Simulation summary

Crystal, Symmetry, Case, Method, Remark, Substitution energy E_sub [eV]
Ga6AlSb7, Imm2, "Ge substituting for Ga (site 2 of 3), 1 in 12", HSE06, doubtful, 1.41